BEEF-vdW gives a neutral vacancy on the As sublattice in Sc$_3$As$_2$Te (I4/mmm, no. 139) (30-atom cell) a N(E) within ~0.4 eV of E$_F$ of 0.464 states/eV per atom. BEEF-vdW gives a Ni dopant on a Cu site in Hf$_3$Cu (P4/mmm, no. 123) (1 in 8) a N(E) within ~0.4 eV of E$_F$ of 0.916 states/eV per atom.